Computed values

1. hexagonal intermetallic CaCu (space group #194): SevenNet-l3i5 (machine-learned potential) C$_{44}$ 7.12 GPa, isotropic Poisson ratio (VRH) 0.307, isotropic aggregate V$_P$ 3.174 km/s, v$_t$ (polycrystal) 1.676 km/s, θ$_D$ from elastic constants 185.3 K